Computed values

C18H15Cl2N3O2 (P-1) by r2SCAN+rVV10 → C 2p orbital occupancy per atom 2.7, normalized first moment of the occupied C 2p projected density of states about the VBM -5.17 eV, H 1s orbital occupancy per atom 0.6, normalized first moment of the occupied H 1s projected density of states about the VBM -5.81 eV, O 2p orbital occupancy per atom 4.6, normalized first moment of the occupied O 2p projected density of states about the VBM -3.93 eV
GaIr4Ca2Ge3 (P-4m2) by DFT (r2SCAN) → Ge 4s orbital occupancy per atom 1.4, normalized first moment of the occupied Ge 4s projected density of states about EF -9.63 eV, Ge 4p orbital occupancy per atom 2.9, normalized first moment of the occupied Ge 4p projected density of states about EF -4.19 eV
CaOBr2 (Cm) by DFT (r2SCAN) → O 2p orbital occupancy per atom 4.9, normalized first moment of the occupied O 2p projected density of states about the VBM -2.94 eV, Br 4p orbital occupancy per atom 5.2, normalized first moment of the occupied Br 4p projected density of states about the VBM -1.82 eV
Pt2Mg4Y5 (Pbam) by DFT (r2SCAN) → Y 4d orbital occupancy per atom 2.3, normalized first moment of the occupied Y 4d projected density of states about EF -1.67 eV, Pt 5d orbital occupancy per atom 9.0, normalized first moment of the occupied Pt 5d projected density of states about EF -3.60 eV
Pt10LaCaSb2 (R-3) by DFT (r2SCAN) → La 5d orbital occupancy per atom 2.1, normalized first moment of the occupied La 5d projected density of states about EF -3.42 eV, La 4f orbital occupancy per atom 0.2, normalized first moment of the occupied La 4f projected density of states about EF -2.12 eV, Pt 5d orbital occupancy per atom 9.0, normalized first moment of the occupied Pt 5d projected density of states about EF -3.22 eV
Ga2Zn15Ca2 (R-3m) by DFT (r2SCAN) → Zn 3d orbital occupancy per atom 10, normalized first moment of the occupied Zn 3d projected density of states about EF -7.82 eV, Ga 4s orbital occupancy per atom 1.5, normalized first moment of the occupied Ga 4s projected density of states about EF -6.54 eV, Ga 4p orbital occupancy per atom 3.3, normalized first moment of the occupied Ga 4p projected density of states about EF -3.71 eV
C28H22N2O18Sm2 (P-1) by r2SCAN+rVV10 → N 2p orbital occupancy per atom 3.3, normalized first moment of the occupied N 2p projected density of states about the VBM -6.88 eV, H 1s orbital occupancy per atom 0.6, normalized first moment of the occupied H 1s projected density of states about the VBM -6.24 eV, Sm 5d orbital occupancy per atom 1.2, normalized first moment of the occupied Sm 5d projected density of states about the VBM -4.23 eV
ScY5 (Cm) by DFT (r2SCAN) → Y 4d orbital occupancy per atom 2.1, normalized first moment of the occupied Y 4d projected density of states about EF -1.00 eV, Sc 3d orbital occupancy per atom 1.7, normalized first moment of the occupied Sc 3d projected density of states about EF -0.83 eV
Al2CaLi2Ge2 (R-3m) by DFT (r2SCAN) → Al 3p orbital occupancy per atom 2.3, normalized first moment of the occupied Al 3p projected density of states about EF -4.32 eV, Ge 4s orbital occupancy per atom 1.4, normalized first moment of the occupied Ge 4s projected density of states about EF -9.26 eV, Ge 4p orbital occupancy per atom 3.6, normalized first moment of the occupied Ge 4p projected density of states about EF -3.28 eV
Al4GaAg8 (Amm2) by DFT (r2SCAN) → Ag 4d orbital occupancy per atom 9.8, normalized first moment of the occupied Ag 4d projected density of states about EF -5.43 eV, Ga 4s orbital occupancy per atom 1.3, normalized first moment of the occupied Ga 4s projected density of states about EF -5.82 eV, Ga 4p orbital occupancy per atom 2.2, normalized first moment of the occupied Ga 4p projected density of states about EF -3.89 eV
Ag4SnF10 (I4/m) by DFT (r2SCAN) → Ag 4d orbital occupancy per atom 9.6, normalized first moment of the occupied Ag 4d projected density of states about EF -1.80 eV, Sn 5s orbital occupancy per atom 0.6, normalized first moment of the occupied Sn 5s projected density of states about EF -7.88 eV, Sn 5p orbital occupancy per atom 0.7, normalized first moment of the occupied Sn 5p projected density of states about EF -5.56 eV
Zn2SrCs3F9 (P-3m1) by DFT (r2SCAN) → Cs 5p orbital occupancy per atom 5.9, normalized first moment of the occupied Cs 5p projected density of states about the VBM -5.01 eV, Zn 3d orbital occupancy per atom 10, normalized first moment of the occupied Zn 3d projected density of states about the VBM -2.89 eV, F 2p orbital occupancy per atom 5.8, normalized first moment of the occupied F 2p projected density of states about the VBM -1.71 eV
HfZnN2 (I-42d) by DFT (r2SCAN) → Zn 3d orbital occupancy per atom 9.9, normalized first moment of the occupied Zn 3d projected density of states about the VBM -5.18 eV, Hf 5d orbital occupancy per atom 2.1, normalized first moment of the occupied Hf 5d projected density of states about the VBM -2.36 eV, N 2p orbital occupancy per atom 4.4, normalized first moment of the occupied N 2p projected density of states about the VBM -1.94 eV
Ba8EuB6N12 (Pm-3m) by DFT (r2SCAN) → Ba 5p orbital occupancy per atom 5.8, normalized first moment of the occupied Ba 5p projected density of states about the VBM -13.93 eV, Eu 5d orbital occupancy per atom 1.1, normalized first moment of the occupied Eu 5d projected density of states about the VBM -4.84 eV, Eu 4f orbital occupancy per atom 6.9, normalized first moment of the occupied Eu 4f projected density of states about the VBM -0.07 eV
Pt5Ni5La2 (Pmmm) by DFT (r2SCAN) → La 5d orbital occupancy per atom 2.2, normalized first moment of the occupied La 5d projected density of states about EF -3.17 eV, La 4f orbital occupancy per atom 0.2, normalized first moment of the occupied La 4f projected density of states about EF -2.15 eV, Ni 3d orbital occupancy per atom 8.8, normalized first moment of the occupied Ni 3d projected density of states about EF -1.73 eV
TlRbSiTeSe2 (C2/m) by r2SCAN+rVV10 → Rb 4p orbital occupancy per atom 6.0, normalized first moment of the occupied Rb 4p projected density of states about the VBM -10.82 eV, Tl 6s orbital occupancy per atom 1.9, normalized first moment of the occupied Tl 6s projected density of states about the VBM -4.42 eV, Tl 6p orbital occupancy per atom 1.0, Si 3p orbital occupancy per atom 2.4
Rh3ZrY4 (I4/mcm) by DFT (r2SCAN) → Y 4d orbital occupancy per atom 2.0, normalized first moment of the occupied Y 4d projected density of states about EF -2.24 eV, Zr 4d orbital occupancy per atom 3.0, normalized first moment of the occupied Zr 4d projected density of states about EF -2.20 eV, Rh 4d orbital occupancy per atom 8.4, normalized first moment of the occupied Rh 4d projected density of states about EF -2.73 eV
IrPb2SrO6 (P21/c) by DFT (r2SCAN) → Pb 6s orbital occupancy per atom 1.8, normalized first moment of the occupied Pb 6s projected density of states about EF -6.65 eV, Pb 6p orbital occupancy per atom 1.0, normalized first moment of the occupied Pb 6p projected density of states about EF -3.59 eV, Ir 5d orbital occupancy per atom 6.1, normalized first moment of the occupied Ir 5d projected density of states about EF -4.98 eV
Li4CrO(PO4)2 (P-1) by r2SCAN+U → Cr 3d orbital occupancy per atom 4.0, normalized first moment of the occupied Cr 3d projected density of states about the VBM -3.46 eV, P 3p orbital occupancy per atom 1.1, normalized first moment of the occupied P 3p projected density of states about the VBM -5.50 eV, O 2p orbital occupancy per atom 5.1, normalized first moment of the occupied O 2p projected density of states about the VBM -3.33 eV
LaCa4Te5 (I4/mmm) by r2SCAN+rVV10 → La 5d orbital occupancy per atom 2.3, La 4f orbital occupancy per atom 0.2, normalized first moment of the occupied La 4f projected density of states about EF -2.61 eV, Te 5s orbital occupancy per atom 1.8, normalized first moment of the occupied Te 5s projected density of states about EF -12.06 eV, Te 5p orbital occupancy per atom 5.2
PtAcBr (P-3m1) by r2SCAN+rVV10 → Pt 5d orbital occupancy per atom 9.0, normalized first moment of the occupied Pt 5d projected density of states about the VBM -2.67 eV, Ac 6d orbital occupancy per atom 1.8, Ac 5f orbital occupancy per atom 0.4, normalized first moment of the occupied Ac 5f projected density of states about the VBM -2.88 eV, Br 4p orbital occupancy per atom 5.3
In4K14O13 (P21/c) by DFT (r2SCAN) → K 3p orbital occupancy per atom 6.0, normalized first moment of the occupied K 3p projected density of states about the VBM -12.62 eV, In 5s orbital occupancy per atom 0.7, normalized first moment of the occupied In 5s projected density of states about the VBM -4.94 eV, In 5p orbital occupancy per atom 0.9, normalized first moment of the occupied In 5p projected density of states about the VBM -1.72 eV
Rh3NbLa2As4 (P-4m2) by DFT (r2SCAN) → La 5d orbital occupancy per atom 2.1, normalized first moment of the occupied La 5d projected density of states about EF -2.80 eV, La 4f orbital occupancy per atom 0.2, normalized first moment of the occupied La 4f projected density of states about EF -1.85 eV, Nb 4d orbital occupancy per atom 4.3, normalized first moment of the occupied Nb 4d projected density of states about EF -2.27 eV
HgAgSI (Pmma) by r2SCAN+rVV10 → Ag 4d orbital occupancy per atom 9.9, normalized first moment of the occupied Ag 4d projected density of states about the VBM -2.76 eV, Hg 5d orbital occupancy per atom 9.9, normalized first moment of the occupied Hg 5d projected density of states about the VBM -6.49 eV, S 3p orbital occupancy per atom 4.8, normalized first moment of the occupied S 3p projected density of states about the VBM -2.95 eV
GdSeF (P4/nmm) by DFT (r2SCAN) → Gd 5d orbital occupancy per atom 1.4, normalized first moment of the occupied Gd 5d projected density of states about the VBM -3.37 eV, Gd 4f orbital occupancy per atom 7.1, normalized first moment of the occupied Gd 4f projected density of states about the VBM -4.86 eV, Se 4p orbital occupancy per atom 4.6, normalized first moment of the occupied Se 4p projected density of states about the VBM -1.89 eV
GdSbI6 (C2) by r2SCAN+rVV10 → I 5p orbital occupancy per atom 5.2, normalized first moment of the occupied I 5p projected density of states about the VBM -1.64 eV
Ba5Bi3Cl (I4/mcm) by r2SCAN+rVV10 → Cl 3p orbital occupancy per atom 5.8, normalized first moment of the occupied Cl 3p projected density of states about the VBM -5.79 eV
HgNaBrF2 (P21/m) by r2SCAN+rVV10 → Hg 5d orbital occupancy per atom 9.9, normalized first moment of the occupied Hg 5d projected density of states about the VBM -4.57 eV, Br 4p orbital occupancy per atom 5.5, normalized first moment of the occupied Br 4p projected density of states about the VBM -1.16 eV, F 2p orbital occupancy per atom 5.8, normalized first moment of the occupied F 2p projected density of states about the VBM -2.13 eV
Zn2YLaGe2 (P63/mmc) by DFT (r2SCAN) → La 5d orbital occupancy per atom 2.2, normalized first moment of the occupied La 5d projected density of states about EF -2.45 eV, La 4f orbital occupancy per atom 0.2, normalized first moment of the occupied La 4f projected density of states about EF -1.67 eV, Y 4d orbital occupancy per atom 2.4, normalized first moment of the occupied Y 4d projected density of states about EF -2.34 eV
K2GaPuBr6 (P21/c) by r2SCAN+U → Pu 5f orbital occupancy per atom 5.3, normalized first moment of the occupied Pu 5f projected density of states about the VBM -0.84 eV, Br 4p orbital occupancy per atom 5.4, normalized first moment of the occupied Br 4p projected density of states about the VBM -2.27 eV
SnCaF6 (P312) by DFT (r2SCAN) → Sn 5s orbital occupancy per atom 0.5, normalized first moment of the occupied Sn 5s projected density of states about the VBM -4.86 eV, Sn 5p orbital occupancy per atom 0.6, normalized first moment of the occupied Sn 5p projected density of states about the VBM -2.57 eV, F 2p orbital occupancy per atom 5.7, normalized first moment of the occupied F 2p projected density of states about the VBM -0.97 eV
TmTl2NaF6 (C2/m) by DFT (r2SCAN) → F 2p orbital occupancy per atom 5.6, normalized first moment of the occupied F 2p projected density of states about the VBM -2.07 eV